Simulation summary

With vdW-DF-cx, we obtain for C4 Mo3 Ti4 Zr1 (#160) (remark: doubtful: it includes the strain energy of another functional's geometry) a formation energy of -0.5 eV/atom.
Calculations on F1 H2 Rb1 Sr1 (#123) with r2SCAN yield a formation energy of -1.5 eV/atom.
Calculations on Br4 Cl1 I1 In2 (#8) with MACE-MPA-0+D3(BJ) (machine-learned potential) yield a formation energy of -1.1 eV/atom.
Calculations on Mg1 Pd2 Sb1 (#225) with RPA@r2SCAN yield a formation energy of -0.6 eV/atom.
With optB86b-vdW, we obtain for Ge2 Mo6 P1 (#189) (remark: doubtful: it includes the strain energy of another functional's geometry) a formation energy of -0.2 eV/atom.
Calculations on Ag1 Ca1 Cu1 Y1 (#216) with OFR2 yield a formation energy of -0.2 eV/atom.
Calculations on As1 Be1 Li1 (#194) with r2SCAN yield a formation energy of 0.0 eV/atom.
Calculations on strontium metatantalate (#55) with optB88-vdW (remark: doubtful: it includes the strain energy of another functional's geometry) yield a formation energy of -3.3 eV/atom.
Calculations on Bi1 Pb2 Sr1 (#123) with PBEsol yield a formation energy of -0.4 eV/atom.
With HSE06, we obtain for InBiSe2 (R3m) a formation energy of -0.4 eV/atom.
Calculations on Li1 Na2 S4 Ta1 (#111) with LDA yield a formation energy of -1.1 eV/atom.
Calculations on Hg1 Mg1 Te2 (#122) with AM05 yield a formation energy of -0.5 eV/atom.
Calculations on Ba3 Nb2 O9 Sr1 (#164) with MACE-MPA-0 (machine-learned potential) yield a formation energy of -3.0 eV/atom.
Calculations on Hf1 N3 Nb1 Ti1 (#149) with optB86b-vdW yield a formation energy of -1.4 eV/atom.
With rev-vdW-DF2, we obtain for Rh4GaAl3 (P4/mmm) (remark: doubtful: it includes the strain energy of another functional's geometry) a formation energy of -0.9 eV/atom.
Calculations on Br1 F6 Li1 (#166) with PBEsol yield a formation energy of -1.5 eV/atom.
With PBEsol, we obtain for N5 Nb2 Ta1 Ti2 (#156) a formation energy of -1.4 eV/atom.
Calculations on Ag2AuCu (P4/mmm) with HSE06 (remark: doubtful: it includes the strain energy of another functional's geometry) yield a formation energy of 0.0 eV/atom.
Calculations on Hf1 Mo3 N4 (#221) with r2SCAN (remark: doubtful: two programs disagree under PBEsol) yield a formation energy of -0.6 eV/atom.
Calculations on N1 Zr2 (#58) with LAK yield a formation energy of -1.3 eV/atom.
With PBEsol, we obtain for Cl6 Cs2 K1 Lu1 (#225) a formation energy of -2.2 eV/atom.
Calculations on Al1 Ga2 N5 Y2 (#160) with r2SCAN yield a formation energy of -1.0 eV/atom.
Calculations on Au2 B1 La1 Zn2 (#123) with MACE-MPA-0 (machine-learned potential) yield a formation energy of -0.2 eV/atom.
Calculations on O1 P1 Y1 Zn1 (#166) with PBEsol yield a formation energy of -1.9 eV/atom.